Simulation summary

1. Mn₄LiCo₇Si₄ in Amm2, no. 38, pair in the middle configuration: r2SCAN shortest Li–Li distance 3.948 Å